First-principles data

Task: estimate the GGA-PBE result for HfZrC2 (110) (P4/mmm, tetragonal) (film thickness 4.6 Å) (remark: doubtful).
Answer: work function Φ 3.0 eV

When CrSi2 (P6222) is measured, the work function is 3.78 eV.
Task: estimate the GGA-PBEsol result for the (110) face of chromium disilicide (CrSi2) (I4/mmm, tetragonal) (film thickness 10.9 Å) (remark: doubtful).
Answer: work function Φ 4.3 eV

Task: estimate the r²SCAN result for PdAu (110) (P4/nmm, tetragonal) (film thickness 6.1 Å).
Answer: work function Φ 5.2 eV

Task: estimate the GGA-PBE result for a (0001) thin film of Pt2Ga3 (thickness ≈ 10 Å, Ge substituted for the outermost Ga).
Answer: work function Φ 4.4 eV

Task: estimate the GGA-PBE result for the (100) surface of HfCoNiSi2 (I-4m2) (3.7 Å film).
Answer: work function Φ 4.4 eV

Q: What does GGA-PBEsol give for MnP-type palladium monogermanide (010) (Pnma, orthorhombic) (film thickness 8.9 Å)?
A: The work function Φ is 4.7 eV.

Task: estimate the GGA-PBEsol result for BaNi2AsP (100) (I4mm, tetragonal) (film thickness 5.9 Å).
Answer: work function Φ 3.4 eV

Q: What does GGA-PBEsol give for a neutral Sb vacancy (V_Sb) in a sheet of BiSbTe3 (supercell size: 20 atoms) (remark: doubtful: the cell, or its vacuum, may be too small for this result)?
A: The work function Φ is 5.1 eV.

Task: estimate the PW91 result for W3Mo2 (010) (Fmmm, orthorhombic) (film thickness 6.7 Å).
Answer: work function Φ 4.9 eV

Q: What does GGA-PBEsol give for InVC2 (11-20) (R3m, rhombohedral) (film thickness 5.1 Å)?
A: The work function Φ is 4.1 eV.

Q: What does vdW-DF-cx give for marcasite iron ditelluride (001) (film thickness 7.8 Å)?
A: The work function Φ is 4.7 eV.

Task: estimate the GGA-PBEsol result for a (0001) thin film of lithium (Li) (~10 Å thick).
Answer: work function Φ 3.4 eV